DFT results

formula  space group  functional  remark  result
tetragonal Sn3Mn4Ba4Ge  #107  PBEsol  not the ground state  elastic stiffness c13 20.09 GPa; elastic stiffness c33 43.71 GPa; elastic stiffness c44 13.64 GPa; largest on-site spin moment 3.612 μ_B; Hill-averaged Poisson ratio 0.258; longitudinal sound speed in the polycrystalline material 3.112 km/s
BeCd2STe2  I-4m2  PBEsol  -  elastic stiffness c13 44.58 GPa; elastic stiffness c33 76.71 GPa; elastic stiffness c44 27.76 GPa; Hill-averaged Poisson ratio 0.325; longitudinal sound speed in the polycrystalline material 3.883 km/s; polycrystalline transverse sound velocity 1.976 km/s
tetragonal MgAs2  #98  PBEsol  -  elastic stiffness c13 31.35 GPa; elastic stiffness c33 85.55 GPa; elastic stiffness c44 22.45 GPa; Hill-averaged Poisson ratio 0.325
hexagonal La2Cl3I3  #174  r2SCAN  -  elastic stiffness c13 27.60 GPa; elastic stiffness c33 58.55 GPa; elastic stiffness c44 20.89 GPa; Hill-averaged Poisson ratio 0.280; longitudinal sound speed in the polycrystalline material 3.217 km/s; polycrystalline transverse sound velocity 1.779 km/s
trigonal Al2In4PAs5  #156  PBEsol  -  elastic stiffness c13 33.30 GPa; elastic stiffness c33 126.4 GPa; elastic stiffness c44 24.49 GPa; Hill-averaged Poisson ratio 0.291; empirical Vickers hardness estimate 4.558 GPa; longitudinal sound speed in the polycrystalline material 4.565 km/s
trigonal WNbC  #156  PBEsol  -  elastic stiffness c13 179.4 GPa; elastic stiffness c33 511.8 GPa; elastic stiffness c44 145.1 GPa; ħω_p (directional average) 5.659 eV; ab-plane unscreened plasma frequency 5.446 eV; Drude plasma frequency for light polarized along c 6.064 eV
tetragonal AlInCu2S4  #121  PBEsol  -  elastic stiffness c13 69.81 GPa; elastic stiffness c33 107.6 GPa; elastic stiffness c44 41.17 GPa; Hill-averaged Poisson ratio 0.337; longitudinal sound speed in the polycrystalline material 5.408 km/s; polycrystalline transverse sound velocity 2.682 km/s
tetragonal Y2SiTe  #123  PBEsol  -  elastic stiffness c13 16.96 GPa; elastic stiffness c33 185.3 GPa; elastic stiffness c44 24.38 GPa; Hill-averaged Poisson ratio 0.279; longitudinal sound speed in the polycrystalline material 4.760 km/s; polycrystalline transverse sound velocity 2.634 km/s